- trimethylsilylated α-cristobalite SiO2(101) with 2.4 OSiMe3 and 2.4 OH per nm², etch step (*O)Si(CH3)3 + HF(g) + H2O(g) → (*O)SiF(CH3)2 + CH4(g) + H2O(g) (HF replacing CH3, with H2O as the proton's relay), 1.63 nm² cell: transition-state theory on HSE06-D3(BJ)//r2SCAN+rVV10 (remark: r2SCAN+rVV10 missed its lab check on barriers; a higher saddle may lie on the way) log10 of the surface reaction rate constant in s⁻¹ at 25 °C, from the adsorbed state -30.5, log10 of the surface reaction rate constant in s⁻¹ at 250 °C, from the adsorbed state -12.2, log10 of the surface reaction rate constant in s⁻¹ at 600 °C, from the adsorbed state -2.5